Simulation summary

[r²SCAN] Ag₂K₈MoS₈ (C2): formation energy = -1.04 eV/atom
[r²SCAN+rVV10] FeSi3P5 (P1): volume = 15.9 Å³/atom
[r²SCAN] TiVN2 (R-3m), (10-14) surface: work function = 2.93 eV
[HSE06+D3] F₇FeRe (P-1): net magnetic moment = 0.00 μB/atom
[r²SCAN] GeNi₅Ti (P-1): net magnetic moment = 0.00 μB/atom
[r²SCAN+U] Ca₃O₆Ti₂ (C2/m): bulk modulus = 116 GPa
[r²SCAN+rVV10] Au₃P₂Y (P-3m1): volume = 18.8 Å³/atom
[r²SCAN] Zn2Ti3O8 (P63mc): electronic permittivity by r2SCAN = 5.25
[r²SCAN] CaMnO₆SrTi (Pc): largest atomic moment = 2.43 μB, magnetisation = 0.00 T, lead of parallel spins over the best other order = -21.5 meV per magnetic atom
[r²SCAN] Mg₃Mo₄N₈Ni (P6₃/mmc): shear modulus = 191 GPa, Young's modulus = 463 GPa
[GGA-PBEsol] Cs5Ca10Br2Cl2F21 (C2): bulk modulus = 48 GPa
[r²SCAN] La3Ru7 (Pnma): net magnetic moment = 0.00 μB/atom